{"compound": "CsSb2S4", "space_group": "P-1", "system": "conduction-band electrons", "method": "r2SCAN + SOC", "Seebeck coefficient at 600 K (doping 1e+18 per cm³) [μV/K]": -570, "Seebeck coefficient at 600 K (doping 1e+19 per cm³) [μV/K]": -373, "Seebeck coefficient at 600 K (doping 1e+20 per cm³) [μV/K]": -184, "Seebeck coefficient at 600 K (doping 1e+21 per cm³) [μV/K]": -42}
{"compound": "ThTa2O7", "space_group": "C2/m", "system": "holes", "method": "r2SCAN + SOC", "Seebeck coefficient at 600 K (doping 1e+18 per cm³) [μV/K]": 714, "Seebeck coefficient at 600 K (doping 1e+19 per cm³) [μV/K]": 516, "Seebeck coefficient at 600 K (doping 1e+20 per cm³) [μV/K]": 318, "Seebeck coefficient at 600 K (doping 1e+21 per cm³) [μV/K]": 128}
{"compound": "GaInMgSe4", "space_group": "I-4", "system": "holes", "method": "r2SCAN + SOC", "Seebeck coefficient at 600 K (doping 1e+18 per cm³) [μV/K]": 715, "Seebeck coefficient at 600 K (doping 1e+19 per cm³) [μV/K]": 517, "Seebeck coefficient at 600 K (doping 1e+20 per cm³) [μV/K]": 322, "Seebeck coefficient at 600 K (doping 1e+21 per cm³) [μV/K]": 148}
{"compound": "ordered BeTe0.5S0.5", "space_group": "I-42d", "system": "conduction-band electrons", "method": "r2SCAN + SOC", "Seebeck coefficient at 600 K (doping 1e+18 per cm³) [μV/K]": -557, "Seebeck coefficient at 600 K (doping 1e+19 per cm³) [μV/K]": -361, "Seebeck coefficient at 600 K (doping 1e+20 per cm³) [μV/K]": -178, "Seebeck coefficient at 600 K (doping 1e+21 per cm³) [μV/K]": -53}
{"compound": "ordered CuIn0.5Ga0.5S2", "space_group": "I-4", "system": "conduction-band electrons", "method": "HSE06 + SOC", "Seebeck coefficient at 600 K (doping 1e+18 per cm³) [μV/K]": -366, "Seebeck coefficient at 600 K (doping 1e+19 per cm³) [μV/K]": -181, "Seebeck coefficient at 600 K (doping 1e+20 per cm³) [μV/K]": -58}
{"compound": "Ag2VO6As", "space_group": "P-1", "system": "holes", "method": "r2SCAN + SOC", "remark": "The undoped crystal's own electrons and holes change the coefficient by 10 μV/K or more up to 10¹⁸ per cm³ at 900 K, and the second set's often at heavier doping and lower temperature too. Those values hang on the gap, and on giving electrons and holes the same relaxation time. r2SCAN usually makes a gap too narrow. HSE06 gives these bands a gap of 2.88 eV; The holes are so heavy that they may hop rather than move in bands, which the calculation assumes", "Seebeck coefficient at 600 K (doping 1e+18 per cm³) [μV/K]": 800, "Seebeck coefficient at 600 K (doping 1e+19 per cm³) [μV/K]": 601, "Seebeck coefficient at 600 K (doping 1e+20 per cm³) [μV/K]": 403, "Seebeck coefficient at 600 K (doping 1e+21 per cm³) [μV/K]": 205}
{"compound": "MgSn(SO4)2", "space_group": "C2/m", "system": "holes", "method": "r2SCAN + SOC", "Seebeck coefficient at 600 K (doping 1e+18 per cm³) [μV/K]": 740, "Seebeck coefficient at 600 K (doping 1e+19 per cm³) [μV/K]": 541, "Seebeck coefficient at 600 K (doping 1e+20 per cm³) [μV/K]": 344, "Seebeck coefficient at 600 K (doping 1e+21 per cm³) [μV/K]": 152}
{"compound": "PdNdAs", "space_group": "P6_3/mmc", "system": "conduction-band electrons", "method": "r2SCAN + SOC", "remark": "The undoped crystal's own electrons and holes change the coefficient by 10 μV/K or more up to 10²¹ per cm³ at 300 K, up to 10²¹ at 600 K and up to 10²¹ at 900 K, and the second set's often at heavier doping and lower temperature too. Those values hang on the overlap, and on giving electrons and holes the same relaxation time. r2SCAN can close a real gap. In the DFT code and without spin-orbit coupling, HSE06 gives these bands no gap", "Seebeck coefficient at 600 K (doping 1e+18 per cm³) [μV/K]": -13, "Seebeck coefficient at 600 K (doping 1e+19 per cm³) [μV/K]": -13, "Seebeck coefficient at 600 K (doping 1e+20 per cm³) [μV/K]": -15, "Seebeck coefficient at 600 K (doping 1e+21 per cm³) [μV/K]": -33}
{"compound": "TaGa3", "space_group": "I4/mmm", "system": "holes", "method": "r2SCAN + SOC", "remark": "The undoped crystal's own electrons and holes change the coefficient by 10 μV/K or more up to 10²¹ per cm³ at 300 K, up to 10²¹ at 600 K and up to 10²¹ at 900 K, and the second set's often at heavier doping and lower temperature too. Those values, of which some even have their sign reversed, hang on the overlap, and on giving electrons and holes the same relaxation time. HSE06 gives these bands no gap", "Seebeck coefficient at 600 K (doping 1e+18 per cm³) [μV/K]": -24, "Seebeck coefficient at 600 K (doping 1e+19 per cm³) [μV/K]": -24, "Seebeck coefficient at 600 K (doping 1e+20 per cm³) [μV/K]": -20, "Seebeck coefficient at 600 K (doping 1e+21 per cm³) [μV/K]": 20}
{"compound": "beta-WP2", "system": "conduction-band electrons", "method": "HSE06 + SOC", "Seebeck coefficient at 600 K (doping 1e+18 per cm³) [μV/K]": 3, "Seebeck coefficient at 600 K (doping 1e+19 per cm³) [μV/K]": 2, "Seebeck coefficient at 600 K (doping 1e+20 per cm³) [μV/K]": 2, "Seebeck coefficient at 600 K (doping 1e+21 per cm³) [μV/K]": -7}
{"compound": "Mo2InCuO8", "space_group": "C2/c", "system": "holes", "method": "r2SCAN + SOC", "remark": "The undoped crystal's own electrons and holes change the coefficient by 10 μV/K or more up to 10¹⁹ per cm³ at 600 K and up to 10²⁰ at 900 K, and the second set's often at heavier doping and lower temperature too. Those values, of which some even have their sign reversed, hang on the gap, and on giving electrons and holes the same relaxation time. r2SCAN usually makes a gap too narrow. HSE06 gives these bands a gap of 1.18 eV", "Seebeck coefficient at 600 K (doping 1e+18 per cm³) [μV/K]": -116, "Seebeck coefficient at 600 K (doping 1e+19 per cm³) [μV/K]": 307, "Seebeck coefficient at 600 K (doping 1e+20 per cm³) [μV/K]": 348, "Seebeck coefficient at 600 K (doping 1e+21 per cm³) [μV/K]": 157}
{"compound": "AuRbTe", "space_group": "Pmma", "system": "conduction-band electrons", "method": "r2SCAN + SOC", "remark": "The undoped crystal's own electrons and holes change the coefficient by 10 μV/K or more up to 10¹⁸ per cm³ at 900 K, and the second set's often at heavier doping and lower temperature too. Those values hang on the gap, and on giving electrons and holes the same relaxation time. r2SCAN usually makes a gap too narrow. HSE06 gives these bands a gap of 1.40 eV", "Seebeck coefficient at 600 K (doping 1e+18 per cm³) [μV/K]": -499, "Seebeck coefficient at 600 K (doping 1e+19 per cm³) [μV/K]": -303, "Seebeck coefficient at 600 K (doping 1e+20 per cm³) [μV/K]": -124}
{"compound": "ZnSb2", "space_group": "P2_1/c", "system": "conduction-band electrons", "method": "r2SCAN + SOC", "remark": "The undoped crystal's own electrons and holes change the coefficient by 10 μV/K or more up to 10¹⁸ per cm³ at 600 K and up to 10¹⁹ at 900 K, and the second set's often at heavier doping and lower temperature too. Those values hang on the gap, and on giving electrons and holes the same relaxation time. r2SCAN usually makes a gap too narrow. HSE06 gives these bands a gap of 0.80 eV", "Seebeck coefficient at 600 K (doping 1e+18 per cm³) [μV/K]": -481, "Seebeck coefficient at 600 K (doping 1e+19 per cm³) [μV/K]": -355, "Seebeck coefficient at 600 K (doping 1e+20 per cm³) [μV/K]": -187, "Seebeck coefficient at 600 K (doping 1e+21 per cm³) [μV/K]": -56}
{"compound": "Ba3Te2O9", "space_group": "P6_3/mmc", "system": "conduction-band electrons", "method": "HSE06 + SOC", "Seebeck coefficient at 600 K (doping 1e+18 per cm³) [μV/K]": -480, "Seebeck coefficient at 600 K (doping 1e+19 per cm³) [μV/K]": -285, "Seebeck coefficient at 600 K (doping 1e+20 per cm³) [μV/K]": -116}
{"compound": "Au2SrF12", "space_group": "P-4m2", "system": "holes", "method": "HSE06 + SOC", "remark": "The holes are so heavy that they may hop rather than move in bands, which the calculation assumes", "Seebeck coefficient at 600 K (doping 1e+18 per cm³) [μV/K]": 784, "Seebeck coefficient at 600 K (doping 1e+19 per cm³) [μV/K]": 585, "Seebeck coefficient at 600 K (doping 1e+20 per cm³) [μV/K]": 388, "Seebeck coefficient at 600 K (doping 1e+21 per cm³) [μV/K]": 195}
{"compound": "PrKO2", "space_group": "R-3m", "system": "holes", "method": "HSE06", "Seebeck coefficient at 600 K (doping 1e+18 per cm³) [μV/K]": 908, "Seebeck coefficient at 600 K (doping 1e+19 per cm³) [μV/K]": 710, "Seebeck coefficient at 600 K (doping 1e+20 per cm³) [μV/K]": 512, "Seebeck coefficient at 600 K (doping 1e+21 per cm³) [μV/K]": 315}
{"compound": "InBiBa2O6", "space_group": "Fm-3m", "system": "conduction-band electrons", "method": "HSE06 + SOC", "Seebeck coefficient at 600 K (doping 1e+18 per cm³) [μV/K]": -341, "Seebeck coefficient at 600 K (doping 1e+19 per cm³) [μV/K]": -160, "Seebeck coefficient at 600 K (doping 1e+20 per cm³) [μV/K]": -48}
{"compound": "C10H16O10Zn", "space_group": "P-1", "system": "electrons", "method": "r2SCAN + SOC", "Seebeck coefficient at 600 K (doping 1e+18 per cm³) [μV/K]": -707, "Seebeck coefficient at 600 K (doping 1e+19 per cm³) [μV/K]": -509, "Seebeck coefficient at 600 K (doping 1e+20 per cm³) [μV/K]": -311, "Seebeck coefficient at 600 K (doping 1e+21 per cm³) [μV/K]": -113}
{"compound": "HfVO4F", "space_group": "C2/m", "system": "holes", "method": "HSE06 + SOC", "remark": "The holes are so heavy that they may hop rather than move in bands, which the calculation assumes", "Seebeck coefficient at 600 K (doping 1e+18 per cm³) [μV/K]": 805, "Seebeck coefficient at 600 K (doping 1e+19 per cm³) [μV/K]": 607, "Seebeck coefficient at 600 K (doping 1e+20 per cm³) [μV/K]": 408, "Seebeck coefficient at 600 K (doping 1e+21 per cm³) [μV/K]": 204}
{"compound": "ordered AgAlTe0.5S1.5", "space_group": "C2", "system": "conduction-band electrons", "method": "r2SCAN + SOC", "Seebeck coefficient at 600 K (doping 1e+18 per cm³) [μV/K]": -398, "Seebeck coefficient at 600 K (doping 1e+19 per cm³) [μV/K]": -209, "Seebeck coefficient at 600 K (doping 1e+20 per cm³) [μV/K]": -70}
{"compound": "BaPdSe2O6", "space_group": "C2/c", "system": "conduction-band electrons", "method": "r2SCAN + SOC", "Seebeck coefficient at 600 K (doping 1e+18 per cm³) [μV/K]": -781, "Seebeck coefficient at 600 K (doping 1e+19 per cm³) [μV/K]": -583, "Seebeck coefficient at 600 K (doping 1e+20 per cm³) [μV/K]": -384, "Seebeck coefficient at 600 K (doping 1e+21 per cm³) [μV/K]": -180}
{"compound": "half-Heusler SnAuEr", "system": "holes", "method": "HSE06", "Seebeck coefficient at 600 K (doping 1e+18 per cm³) [μV/K]": 13, "Seebeck coefficient at 600 K (doping 1e+19 per cm³) [μV/K]": 108, "Seebeck coefficient at 600 K (doping 1e+20 per cm³) [μV/K]": 180, "Seebeck coefficient at 600 K (doping 1e+21 per cm³) [μV/K]": 54}
{"compound": "Ba2Nb2O7", "space_group": "C2/m", "system": "electrons", "method": "r2SCAN + SOC", "Seebeck coefficient at 600 K (doping 1e+18 per cm³) [μV/K]": -669, "Seebeck coefficient at 600 K (doping 1e+19 per cm³) [μV/K]": -472, "Seebeck coefficient at 600 K (doping 1e+20 per cm³) [μV/K]": -283, "Seebeck coefficient at 600 K (doping 1e+21 per cm³) [μV/K]": -120}
{"compound": "C12H10Br4Hg2N4", "space_group": "P-1", "system": "holes", "method": "r2SCAN + SOC", "remark": "The holes are so heavy that they may hop rather than move in bands, which the calculation assumes", "Seebeck coefficient at 600 K (doping 1e+18 per cm³) [μV/K]": 755, "Seebeck coefficient at 600 K (doping 1e+19 per cm³) [μV/K]": 557, "Seebeck coefficient at 600 K (doping 1e+20 per cm³) [μV/K]": 359, "Seebeck coefficient at 600 K (doping 1e+21 per cm³) [μV/K]": 162}
{"compound": "Mo2AlTlO8", "space_group": "P-3m1", "system": "conduction-band electrons", "method": "r2SCAN + SOC", "Seebeck coefficient at 600 K (doping 1e+18 per cm³) [μV/K]": -822, "Seebeck coefficient at 600 K (doping 1e+19 per cm³) [μV/K]": -624, "Seebeck coefficient at 600 K (doping 1e+20 per cm³) [μV/K]": -426, "Seebeck coefficient at 600 K (doping 1e+21 per cm³) [μV/K]": -226}
{"compound": "Sc2ZnO4", "space_group": "Fd-3m", "system": "holes", "method": "HSE06 + SOC", "Seebeck coefficient at 600 K (doping 1e+18 per cm³) [μV/K]": 782, "Seebeck coefficient at 600 K (doping 1e+19 per cm³) [μV/K]": 583, "Seebeck coefficient at 600 K (doping 1e+20 per cm³) [μV/K]": 385, "Seebeck coefficient at 600 K (doping 1e+21 per cm³) [μV/K]": 193}
{"compound": "In2Se2S", "space_group": "I4_1md", "system": "holes", "method": "r2SCAN + SOC", "Seebeck coefficient at 600 K (doping 1e+18 per cm³) [μV/K]": 669, "Seebeck coefficient at 600 K (doping 1e+19 per cm³) [μV/K]": 472, "Seebeck coefficient at 600 K (doping 1e+20 per cm³) [μV/K]": 284, "Seebeck coefficient at 600 K (doping 1e+21 per cm³) [μV/K]": 119}
{"compound": "AgNa3S2", "space_group": "Ibam", "system": "conduction-band electrons", "method": "r2SCAN + SOC", "Seebeck coefficient at 600 K (doping 1e+18 per cm³) [μV/K]": -472, "Seebeck coefficient at 600 K (doping 1e+19 per cm³) [μV/K]": -278, "Seebeck coefficient at 600 K (doping 1e+20 per cm³) [μV/K]": -110}
{"compound": "BeY2O4", "space_group": "Pnma", "system": "holes", "method": "r2SCAN + SOC", "Seebeck coefficient at 600 K (doping 1e+18 per cm³) [μV/K]": 738, "Seebeck coefficient at 600 K (doping 1e+19 per cm³) [μV/K]": 540, "Seebeck coefficient at 600 K (doping 1e+20 per cm³) [μV/K]": 344, "Seebeck coefficient at 600 K (doping 1e+21 per cm³) [μV/K]": 167}
{"compound": "Ca5Sb3F", "space_group": "I4/mcm", "system": "conduction-band electrons", "method": "r2SCAN + SOC", "remark": "The undoped crystal's own electrons and holes change the coefficient by 10 μV/K or more up to 10¹⁸ per cm³ at 600 K and up to 10¹⁹ at 900 K, and the second set's often at heavier doping and lower temperature too. Those values hang on the gap, and on giving electrons and holes the same relaxation time. r2SCAN usually makes a gap too narrow. HSE06 gives these bands a gap of 0.81 eV", "Seebeck coefficient at 600 K (doping 1e+18 per cm³) [μV/K]": -599, "Seebeck coefficient at 600 K (doping 1e+19 per cm³) [μV/K]": -424, "Seebeck coefficient at 600 K (doping 1e+20 per cm³) [μV/K]": -234, "Seebeck coefficient at 600 K (doping 1e+21 per cm³) [μV/K]": -80}
{"compound": "Mg2Si", "space_group": "Pnma", "system": "holes", "method": "r2SCAN + SOC", "remark": "The undoped crystal's own electrons and holes change the coefficient by 10 μV/K or more up to 10²¹ per cm³ at 300 K, up to 10²¹ at 600 K and up to 10²¹ at 900 K, and the second set's often at heavier doping and lower temperature too. Those values hang on the overlap, and on giving electrons and holes the same relaxation time. r2SCAN can close a real gap", "Seebeck coefficient at 600 K (doping 1e+18 per cm³) [μV/K]": 10, "Seebeck coefficient at 600 K (doping 1e+19 per cm³) [μV/K]": 10, "Seebeck coefficient at 600 K (doping 1e+20 per cm³) [μV/K]": 13, "Seebeck coefficient at 600 K (doping 1e+21 per cm³) [μV/K]": 28}
{"compound": "rutile MgF2", "system": "holes", "method": "r2SCAN + SOC", "Seebeck coefficient at 600 K (doping 1e+18 per cm³) [μV/K]": 738, "Seebeck coefficient at 600 K (doping 1e+19 per cm³) [μV/K]": 540, "Seebeck coefficient at 600 K (doping 1e+20 per cm³) [μV/K]": 344, "Seebeck coefficient at 600 K (doping 1e+21 per cm³) [μV/K]": 167}